The recoil ejection of MoH from the surface of (110) surface of molybdenum, initially bare, with 14.3 hydrogen atoms added per square nanometer (whole MoH group kicked away from the surface along its normal, ligands shared with neighbours included, 10 Mo-Mo, 2 Mo-H and 2 H-Mo surface bonds, Mo 1.08 Å below the topmost atom, 0.84 nm² slab cell at 0 K) was studied in r²SCAN (remark: this method missed its lab check on differences between elements' cohesive energies), where its ΔE for removal of neutral MoH to infinity (all atoms frozen) equals 8.50 eV. Within TASK, an O vacancy near the interface of ZrO2/SiO2 on the (001) surface of Si (a-SiO2, 2.3 Å from interface 3, the 2nd SiO2/ZrO2 interface, site with 2 Si neighbours) (remark: one site in one model; includes a wider rearrangement of the stack; not converged with the cell's size; the same calculation in HSE06 missed its lab check) is found to have an effective Hubbard correlation energy U of the defect at charge +1 of -1.62 eV. Within binary-encounter-Bethe (BEB) theory on G0W0 levels//ωB97X-D3(BJ), gaseous CF3CF2CHF2 (name: 1,1,1,2,2,3,3-heptafluoropropane) (remark: not checked against measurements) is found to have an electron kinetic energy at the ionisation cross-section peak (E_peak) of 118 eV. A Mg substitutional on Zr paired with a C substitutional on O in monoclinic ZrO2 (No. 14) (charge -2, on the O site with 3 Zr at 2.05 to 2.16 Å, atom: Mg with 6 O at 2.03 to 2.32 Å, part of the defect) was studied in r²SCAN, where its QTAIM atomic charge of Mg in the ground state equals 1.70 e. Within optB88-vdW//rev-vdW-DF2, Ti(CH3)Cp2 adsorbed on Si/Ti-terminated Ti5Si3(0001) (remark: the same calculation in rev-vdW-DF2 missed its lab check; the program warned about an electronic state; an adsorbate's ring lies on the surface, and has nearly left its metal; some starts fell apart, so it may be short-lived) is found to have an E_form (ref. Ti(s), CH4(g), H2(g)) of 7.37 eV. A freestanding (001) thin film (t = 1.09 nm) of orthorhombic HfSi2 (No. 63) (6 atomic layers thick, [1-10] transport direction, T = 300 K) was studied in r²SCAN (remark: not checked against measurements), where its G_ball/W equals 3.95 G₀/nm, its ballistic electrical conductance divided by cross-section area equals 0.280 ×10¹⁵ S/m², its (G_bal/A)/(G_bal/A)_bulk equals 1.15 and its conductivity ratio σ/σ_bulk assuming equal, constant relaxation times equals 1.40. Within r2SCAN molecular dynamics, one impact of a neutral 25 eV F atom on isolated graphene monolayer (incident along the normal, aimed at a point 0.1 Å from the highest C atom, on a line that passes 0.10 Å from C at the top and 1.36 Å from C at the top, slab at 0 K) (remark: not checked against measurements; one trajectory, not a mean) is found to have an energy along the normal that the reflected F lacks to escape of 0.81 eV and a lateral kinetic energy of the reflected F (as it comes clear) of 0.07 eV. Within ωB97M-V/SMD//B3LYP-D4, HO2⁻ cleavage of the Si-O bond in Si(CH3)2(OH)-OSiH3, a cluster model of low-k organosilicate glass, in aqueous solution with the O-O bond of HO2⁻ retained (with 3 extra explicit water molecules and 1 M etchant, via an associative route) (remark: this method missed its lab check) is found to have an electronic complexation energy (reactant complex minus separated reactants) of -59.0 kJ mol⁻¹, a TS1 electronic energy relative to the free reactants (Si-O bond forms) of -25.8 kJ mol⁻¹, an electronic energy of the adduct intermediate relative to the separated reactants of -38.8 kJ mol⁻¹, a TS2 electronic energy (Si-O bond breaks, vs. free reactants) of -13.0 kJ mol⁻¹ and a product complex (PC) electronic energy relative to infinitely separated reactants of -53.3 kJ mol⁻¹. the aqueous cleavage of the Si-Ge bond of SiH(GeH3)2-GeH3 (a cluster model of SiGe) by F⁻ with NH4⁺ (3 further explicit waters, etchant at 1 mol/L, its parts already together, associative path) was studied in r2SCAN-D4/SMD//B3LYP-D4 (remark: this method missed its lab check; the change with temperature is unreliable; ωB97M-V's barriers for Ge and SiGe are far above those from measured etch rates), where its log10(k_Eyring/s⁻¹) per bond at 80 °C with 1 mol/L pre-associated etchant equals -2.5. Within G0W0@ωB97X-D3(BJ)//ωB97X-D3(BJ), gaseous butyrolactone (name: γ-butyrolactone) is found to have an EB of occupied level 1 (numbered from the HOMO, degenerate levels grouped) of 10.5 eV, an EB of occupied level 2 (numbered from the HOMO, degenerate levels grouped) of 11.3 eV, an EB of occupied level 3 (numbered from the HOMO, degenerate levels grouped) of 12.9 eV, an EB of occupied level 4 (numbered from the HOMO, degenerate levels grouped) of 13.0 eV, an EB of occupied level 5 (numbered from the HOMO, degenerate levels grouped) of 13.5 eV and an EB of occupied level 6 (numbered from the HOMO, degenerate levels grouped) of 14.5 eV. A Sc substitutional on Si paired with a Mg substitutional on Si in 4H-SiC (4H polytype, charge +1, spin 2, on the hexagonal site of Si and the quasi-cubic site of Si, about Cs symmetry, nucleus: C with 2 Si at 1.82 Å, 1 Mg at 2.09 Å and 1 Sc at 2.16 Å, 3.3 Å from the atom with the most spin) was studied in r2SCAN on HSE06 geometries (remark: the ground state is unsure), where its N↑ − N↓ in the atom's Voronoi cell equals 0.549 electrons. Cobalt atoms randomly occupying aluminum lattice sites in cubic Al (No. 225) (12.0 per 100 host sites, ferromagnetic initial configuration) was studied in GGA-PBEsol, where its approximate Al share of the projected DOS at the Fermi level equals 37 % and its approximate Co share of the projected DOS at the Fermi level equals 63 %. the gas-phase abstraction Al(N(CH3)2)3 + H → Al(CH3NCH2)(N(CH3)2)2 + H2 was studied in ωB97M-V//ωB97X-D3(BJ) (remark: this method missed its lab check on activation energies), where its enthalpy of the doublet transition state relative to the separated reactants at 298 K equals 10.8 kJ mol⁻¹. Within LAK ΔSCF on r2SCAN geometries, a Zn atom (with a share of the trapped electrons; neighbours O at 1.95 and 2.10 Å; nearest metal Zn at 2.48 Å; 1.43 Å from the defect) at an O vacancy (charge 0; the missing O was bonded to 1 Ga and 3 Zn; nearest metals Zn at 1.4 Å, Zn at 1.8 Å, Zn at 2.1 Å, Ga at 2.2 Å and Ga at 3.5 Å) in amorphous Ga-Zn oxide (Ga:Zn = 1:1) (remark: not checked against measurements; a learned potential made the glass) is found to have a zinc 2p core-level binding energy minus its mean value in the film without defects of 0.10 eV. A Ga atom (bonded to 4 O; 3.56 Å from the defect) at an O vacancy (charge +2; the missing O was bonded to 1 Ga and 3 Zn; nearest metals Ga at 2.0 Å, Zn at 2.1 Å, Zn at 2.7 Å, Zn at 2.8 Å and Ga at 3.4 Å) in amorphous 1:3:6 indium-gallium-zinc oxide was studied in LAK on r2SCAN geometries (remark: such values missed their lab check; a learned potential made the glass), where its ⁷¹Ga quadrupole coupling constant (C_Q) equals 10.7 MHz. Mg on Si's site in RhSi (Pnma) was studied in PBEsol on r2SCAN geometries (remark: not checked against measurements), where its heat of solution of magnesium (references: bulk Mg and bulk Si) equals 1.61 eV. The etch step *InCl + HCl(g) → *InCl-Cl + H (on 1 As), where Cl is shared with In (HCl splitting its H-Cl bond; once the site has reacted with 1 HCl) on (110) face of InAs with no preadsorbed species (1.57 nm² surface cell) was studied in r2SCAN+rVV10 (remark: not checked against measurements; a barrierless path may exist; the molecule first splits at other atoms), where its activation energy, Ea, relative to an intermediate equals 0.71 eV, its TS energy relative to isolated reactants equals -0.39 eV and its reverse activation energy from an intermediate equals 0.54 eV. a single Ti adatom on Ti(0001) under 3% of biaxial compression was studied in GGA-PBEsol (remark: the clean slab's structure differs between functionals), where its closest Ti separation at the energetically most favourable adsorption site equals 2.30 angstrom, its height h at the preferred adsorption site, above the top atom of the clean surface equals 1.50 angstrom and its magnitude of the Hirshfeld atomic spin population N↑ − N↓ of the adatom at the minimum-energy site equals 0.98 μ_B. Within r²SCAN, a freestanding (100) thin film (t = 1.12 nm) of orthorhombic PdSi (No. 62) (atomic layers: 16, termination: Si on Pd (both faces), unrelaxed first interlayer spacing: 0.97 Å, temperature: 300 K, current direction: [001]) (remark: not checked against measurements) is found to have a G_ball/W of 5.30 G₀/nm, a ballistic electrical conductance divided by cross-section area of 0.367 ×10¹⁵ S/m², a (G_bal/A)/(G_bal/A)_bulk of 0.804 and a conductivity ratio σ/σ_bulk assuming equal, constant relaxation times of 0.410. A vacant Mg site paired with a Sc substitutional on Mg in MgO (charge 0, spin 1/2, about Cs symmetry, nucleus: O with 6 Mg at 2.08 to 2.14 Å, 2.94 Å from the atom with the most spin, mean of 2 alike) was studied in r2SCAN on HSE06 geometries (remark: HSE06, which gave the structure, may spread the hole too far), where its ¹⁷O quadrupole coupling constant equals -0.71 MHz and its N↑ − N↓ in the atom's Voronoi cell equals 0.033 electrons. Within optB88-vdW//rev-vdW-DF2, Ir(CO)* dissociation to Ir* + CO* on the Si-terminated (011) surface of IrSi, axes ordered b < a < c, with a precoverage of 15.3 Si per nm² (surface cell area 1.57 nm²) (remark: the same calculation in rev-vdW-DF2 missed its lab check on clean surfaces' barriers; the barrier may be far too high, as the path may not begin at the reactant's lowest pose; the surface itself rearranges; the layer is metastable; only an estimate, as no saddle converged) is found to have a change in transition-state energy from the clean surface, with both energies relative to the gas of -2.06 eV. The reaction AsH2* → AsH* + H* (decomposition of an adsorbed fragment; the group's H moves to a surface As atom that is three or more bonds from its site) at two bonded surface atoms (Al-AsH2 and As-H) on otherwise clean AlAs(110) surface (1.36 nm² surface cell) was studied in r2SCAN+rVV10 (remark: this method missed its lab check on barriers; a lower path may exist), where its ΔE‡ equals 1.43 eV and its Ea,rev equals 0.49 eV. Within r2SCAN+rVV10, monolayer PbSnSeTe in the SnS structure (Sn, Te above, Pb, Se below) (lowest form kept from a search in a 2×2 cell, on the polar form's lattice, space group Cm) (remark: not checked against measurements; only roughly relaxed, and may have returned to the polar or another known form) is found to have a ΔE vs. the polar structure of 1.00 meV per 4-atom cell, a magnitude of the vacuum-level difference across it of 0.52 V and a vertical distance between the topmost and bottommost atoms of 2.97 angstrom. interstitial oxygen in amorphous indium zinc oxide (In:Zn = 5:1) (where the defect of charge 0 is a peroxide species, each O coordinated to Zn and In, the first at 1.95 and 2.36 Å, the second at 2.12 and 2.15 Å, respectively) was studied in HSE06 (remark: a learned potential made the glass; not checked against measurements, and a related check on crystals missed; a single hole may be bound too weakly; one site in one model; includes a lasting rearrangement of the glass), where its effective electron correlation energy (U) equals -1.09 eV. Within r2SCAN+rVV10, the reaction P=O + H2 → P(H)-OH of one molecule with one P=O bond in phosphorus-doped oxide (PSG) with 1 P per 8 Si (Si32P4O74 cell) (at one 1.45 Å bond picked as typical, with the attacked P bonded to O at 1.45, O at 1.57, O at 1.58 and O at 1.58 Å, and the double bond's O to 1 P, at the transition state) (remark: the glass is a bond-switching model) is found to have an imaginary vibrational frequency with the remaining glass atoms frozen of 1515 cm^-1, a distance from the attacked P to the double bond's O of 1.53 angstrom, a distance of the molecule's attacking hydrogen atom from the attacked phosphorus atom of 1.72 angstrom, a distance between the attacking H of the molecule and the transferred H of 1.04 angstrom and a double-bond-O to transferred-H distance of 1.27 angstrom. Si_2O≡Si dangling bond near the Si(001)/HfSiO4 interface (0.7 Å into the Si from interface 1, the upper (001) face of Si against HfSiO4, total charge 0, reaction: Si-H + H′2 → Si-H′ + HH′) was studied in HSE06 (remark: one path at one site in one model; the products have a lower arrangement; this method missed its lab check), where its EFS relative to isolated neutral passivated site + H2(g) equals 0.43 eV. A surface Hf atom (bonded to 6 O, and to N of the adsorbate; 1.9 Å below the adsorbate-free surface's top heavy atom) beside reacted Hf(NEtMe)4 (turned into C12H33HfN4 (with H from the slab, on Hf and O)) on (-111)-oriented monoclinic HfO2 with a hydroxylated surface holding 2.3 terminal OH, 2.3 bridged OH and 2.3 H2O per square nanometre (adsorption density 0.76 nm⁻²) was studied in r2SCAN ΔSCF on r2SCAN+rVV10 geometries (remark: its lab check passed, but had no case like this; other products may be lower; less sure for a transition metal in a compound), where its Hf 4f7/2 relative binding energy (substrate line set to zero) equals 0.06 eV, its initial-state component of the Hf 4f7/2 binding energy shift with respect to the substrate line equals 0.13 eV and its core-hole screening contribution to the Hf 4f7/2 BE shift relative to the substrate signal equals -0.07 eV. Within r2SCAN+rVV10, Y,W-codoped polar orthorhombic HfO2 (Pca2₁) with 6.25% Y and 3.12% W on the cation sites (relaxed lattice parameters and positions (zero stress), one Hf29Y2WO64 SQS, no configurational averaging) is found to have an effective coordination number of O of 3.3 and an average bond distance of O to its bonded neighbors of 2.126 angstrom. Within HSE06 on r2SCAN+rVV10 geometries, wurtzite ZnO with 8.33% Cd on the cation sublattice ((0001) layer, -3% biaxial strain, one quasi-random Zn44Cd4O48 structure, lowest polarization-inversion path found with no constraint on the path, 48 formula units) is found to have a theoretical bandgap (at the transition state) of 2.28 eV. Within optB88-vdW//rev-vdW-DF2, IrF5 adsorbed on Ir(100) (remark: the same calculation in rev-vdW-DF2 missed its lab check) is found to have an adsorption energy ΔE_ads (exothermic negative) of -4.21 eV and an E_form (ref. Ir(s), HF(g), H2(g)) of 1.74 eV. A Cl atom (in Cl4W; bonded to W, and to Ti of the surface; one of 4 alike) of reacted WCl5 (split into Cl4W (on Si and Ti) and Cl (on Ti)) on bare C54-phase TiSi2(001) (adsorption density 0.64 nm⁻²) was studied in PBEsol ΔSCF on r2SCAN+rVV10 geometries (remark: its lab check passed, but had no case like this; the thin slab distorts; the surface is metastable, as it has a lower form; other products may be lower), where its Cl 2p3/2 BE (vs. EF, one-point calibration to experiment) equals 198.97 eV. Within r2SCAN-D4/SMD//B3LYP-D4, the wet-etch step in which HF2⁻(aq) cleaves the Si-Si bond of SiH3-SiH3 (cluster model of Si) (with 4 extra explicit water molecules and 1 M etchant, via an associative route) (remark: this method missed its lab check; the change with temperature is unreliable) is found to have a common logarithm of the transition-state theory (TST) rate per bond per second in 1 molar etchant at 80 °C of -2.3.